Simulation summary

Calculations on GaAl (space group P-3m1) (+1.2% biaxial strain in the (0001) plane) with PET-MAD-S 1.6 (machine-learned potential) yield an energy relative to the unstrained cell of 1.107 meV/atom and a mean in-plane stress, positive in tension of 0.866 GPa.

With PBE+D3, we obtain for rhombohedral cadmium dichloride (space group #166) (ε_biax = +1% in the (0001) plane) an energy relative to the unstrained cell of 1.065 meV/atom and a mean in-plane stress, positive in tension of 0.666 GPa.

Calculations on monoclinic ordered Hf1.5Zr1.5N2 (space group #8) (uniaxial [001] strain of -2%) with PET-OMat-S (machine-learned potential) yield an energy relative to the unstrained cell of 5.188 meV/atom and a uniaxial stress, positive in tension of -5.844 GPa.

With DFT-PBE, we obtain for monoclinic H2YGaO4 (space group #6) (ε_biax = -1% in the (001) plane) an energy relative to the unstrained cell of 1.386 meV/atom and a mean in-plane stress, positive in tension of -1.975 GPa.

With DFT-PBEsol, we obtain for orthorhombic ordered NiSi0.25Ge0.75 (space group #31) (ε = +3% along [001], all other strain components zero) (remark: doubtful) an energy relative to the unstrained cell of 6.739 meV/atom.

With rev-vdW-DF2, we obtain for orthorhombic ordered Ta0.5Nb0.5MoS4 (space group #44) (ε_biax = +2% in the (010) plane) an energy relative to the unstrained cell of 12.03 meV/atom and a mean in-plane stress, positive in tension of 5.043 GPa.

Calculations on orthorhombic Mg3Cu5 (space group #21) (uniaxial [001] strain of -1%) with EAM (force field) yield an energy relative to the unstrained cell of 0.252 meV/atom and a uniaxial stress, positive in tension of -0.537 GPa.

With DFT-PBEsol, we obtain for tetragonal ZrGeSi2O8 (space group #82) (ε_biax = +1.5% in the (001) plane) an energy relative to the unstrained cell of 5.582 meV/atom and a mean in-plane stress, positive in tension of 6.495 GPa.